Computed values

## La3SbSe3 (C2, #5)
r²SCAN+rVV10 results
Debye velocity v_D: 2.58 km s⁻¹
longitudinal sound velocity along the fastest direction: 4.34 km s⁻¹
speed of the slowest acoustic mode in its slowest direction: 2.12 km s⁻¹
acoustic impedance Z (polycrystal): 27.1 MRayl
Cahill–Watson–Pohl κ_L,min at T = 300 K: 0.51 W/m-K

## Mo2Ti5C3N4 (R3m, #160)
DFT (r2SCAN) results
remark: metallic, and in good metals electrons carry most of the heat
Debye velocity v_D: 6.43 km s⁻¹
longitudinal sound velocity along the fastest direction: 10.00 km s⁻¹
speed of the slowest acoustic mode in its slowest direction: 5.54 km s⁻¹
acoustic impedance Z (polycrystal): 61.3 MRayl
Cahill–Watson–Pohl κ_L,min at T = 300 K: 1.67 W/m-K

## EuLi4Sb2 (R-3m, #166)
r²SCAN+rVV10 results
remark: metallic, and in good metals electrons carry most of the heat
Debye velocity v_D: 2.78 km s⁻¹
longitudinal sound velocity along the fastest direction: 4.34 km s⁻¹
speed of the slowest acoustic mode in its slowest direction: 2.20 km s⁻¹
acoustic impedance Z (polycrystal): 18.0 MRayl
Cahill–Watson–Pohl κ_L,min at T = 300 K: 0.61 W/m-K

## Be4NbC3 (R-3m, #166)
DFT (r2SCAN) results
remark: metallic, and in good metals electrons carry most of the heat
Debye velocity v_D: 7.98 km s⁻¹
longitudinal sound velocity along the fastest direction: 11.36 km s⁻¹
speed of the slowest acoustic mode in its slowest direction: 6.91 km s⁻¹
acoustic impedance Z (polycrystal): 48.4 MRayl
Cahill–Watson–Pohl κ_L,min at T = 300 K: 1.88 W/m-K

## EuYbPCl (R-3m)
DFT (r2SCAN) results
remark: metallic, and in good metals electrons carry most of the heat
Debye velocity v_D: 2.35 km s⁻¹
longitudinal sound velocity along the fastest direction: 3.74 km s⁻¹
speed of the slowest acoustic mode in its slowest direction: 1.90 km s⁻¹
acoustic impedance Z (polycrystal): 22.3 MRayl
Cahill–Watson–Pohl κ_L,min at T = 300 K: 0.48 W/m-K

## Ti5Be2B4 (Immm)
DFT (PBEsol) results
remark: metallic, and in good metals electrons carry most of the heat
Debye velocity v_D: 6.57 km s⁻¹
longitudinal sound velocity along the fastest direction: 10.52 km s⁻¹
speed of the slowest acoustic mode in its slowest direction: 5.16 km s⁻¹
acoustic impedance Z (polycrystal): 40.4 MRayl
Cahill–Watson–Pohl κ_L,min at T = 300 K: 1.63 W/m-K

## MgLi2GeO4 (Pc, #7)
DFT (r2SCAN) results
Debye velocity v_D: 4.12 km s⁻¹
longitudinal sound velocity along the fastest direction: 7.00 km s⁻¹
speed of the slowest acoustic mode in its slowest direction: 3.54 km s⁻¹
acoustic impedance Z (polycrystal): 22.2 MRayl
Cahill–Watson–Pohl κ_L,min at T = 300 K: 1.29 W/m-K

## CsRb2TaTe5 (P21)
r²SCAN+rVV10 results
remark: metallic, and in good metals electrons carry most of the heat
Debye velocity v_D: 1.44 km s⁻¹
longitudinal sound velocity along the fastest direction: 3.05 km s⁻¹
speed of the slowest acoustic mode in its slowest direction: 0.94 km s⁻¹
acoustic impedance Z (polycrystal): 13.0 MRayl
Cahill–Watson–Pohl κ_L,min at T = 300 K: 0.25 W/m-K

## PbRb2Cl6 (Fm-3m, #225)
r²SCAN+rVV10 results
Debye velocity v_D: 1.72 km s⁻¹
longitudinal sound velocity along the fastest direction: 3.01 km s⁻¹
speed of the slowest acoustic mode in its slowest direction: 1.26 km s⁻¹
acoustic impedance Z (polycrystal): 10.7 MRayl
Cahill–Watson–Pohl κ_L,min at T = 300 K: 0.34 W/m-K

## NpF5 (I4/m)
DFT (r2SCAN) results
Debye velocity v_D: 1.29 km s⁻¹
longitudinal sound velocity along the fastest direction: 6.10 km s⁻¹
speed of the slowest acoustic mode in its slowest direction: 0.87 km s⁻¹
acoustic impedance Z (polycrystal): 15.0 MRayl
Cahill–Watson–Pohl κ_L,min at T = 300 K: 0.49 W/m-K

## PbCa2I6 (P-3m1, #164)
r²SCAN+rVV10 results
Debye velocity v_D: 1.38 km s⁻¹
longitudinal sound velocity along the fastest direction: 2.61 km s⁻¹
speed of the slowest acoustic mode in its slowest direction: 1.00 km s⁻¹
acoustic impedance Z (polycrystal): 10.7 MRayl
Cahill–Watson–Pohl κ_L,min at T = 300 K: 0.22 W/m-K

## Pb2Ti2C (P63/mmc, #194)
DFT (PBE) results
remark: metallic, and in good metals electrons carry most of the heat
Debye velocity v_D: 1.81 km s⁻¹
longitudinal sound velocity along the fastest direction: 4.34 km s⁻¹
speed of the slowest acoustic mode in its slowest direction: 1.38 km s⁻¹
acoustic impedance Z (polycrystal): 28.4 MRayl
Cahill–Watson–Pohl κ_L,min at T = 300 K: 0.49 W/m-K

## CoPS (Pca21)
DFT (r2SCAN) results
Debye velocity v_D: 5.68 km s⁻¹
longitudinal sound velocity along the fastest direction: 8.81 km s⁻¹
speed of the slowest acoustic mode in its slowest direction: 4.75 km s⁻¹
acoustic impedance Z (polycrystal): 41.9 MRayl
Cahill–Watson–Pohl κ_L,min at T = 300 K: 1.39 W/m-K

## Tl4BaSnTe4 (R-3m)
r²SCAN+rVV10 results
Debye velocity v_D: 1.42 km s⁻¹
longitudinal sound velocity along the fastest direction: 2.59 km s⁻¹
speed of the slowest acoustic mode in its slowest direction: 1.08 km s⁻¹
acoustic impedance Z (polycrystal): 17.2 MRayl
Cahill–Watson–Pohl κ_L,min at T = 300 K: 0.25 W/m-K

## BiCs2IO6 (Fm-3m, #225)
r²SCAN+rVV10 results
Debye velocity v_D: 3.08 km s⁻¹
longitudinal sound velocity along the fastest direction: 5.13 km s⁻¹
speed of the slowest acoustic mode in its slowest direction: 2.60 km s⁻¹
acoustic impedance Z (polycrystal): 36.9 MRayl
Cahill–Watson–Pohl κ_L,min at T = 300 K: 0.84 W/m-K

## Be2CaN2 (I4/mmm, #139)
DFT (r2SCAN) results
Debye velocity v_D: 5.37 km s⁻¹
longitudinal sound velocity along the fastest direction: 11.30 km s⁻¹
speed of the slowest acoustic mode in its slowest direction: 3.12 km s⁻¹
acoustic impedance Z (polycrystal): 29.3 MRayl
Cahill–Watson–Pohl κ_L,min at T = 300 K: 1.67 W/m-K